{"formula": "Co", "sg": "Fm-3m, no. 225", "xc": "DFT-PBE", "net magnetization [μB per atom]": 1.6, "experiment": "saturation moment per atom 1.7 μB (fcc, approximate value)"}